Computed values

Calculations on Zr2SrBaO6 in #44 with PBE yield an average electron effective mass of 0.66 m₀. With rev-vdW-DF2, we obtain for a sheet of W2SSe2Te in Cm (2 layers) an average electron effective mass of 0.49 m₀.